DFT results

| Crystal | Space group | Method | Formation energy [eV per atom] | experiment |
|---|---|---|---|---|
| rock-salt germanium monosulfide | Fm-3m | DFT-PBE | -0.21 | GeS (Pnma): formation enthalpy = -69 kJ/mol (298 K) |